Computed values

Task: estimate the rev-vdW-DF2 result for SiI$_4$ adsorbed on the clean C54 TiSi$_2$(001) surface (coverage 0.64 per nm², intact) (remark: may include a relaxation of the slab itself; partly dissociated, with a bond stretched by over 18%; the thin slab distorts; the surface is metastable, as it has a lower form; at best metastable, as a reacted form is lower in r2SCAN+rVV10; a bond of the surface opens).
Answer: shortest bond from adsorbate I to surface Ti 2.76 Å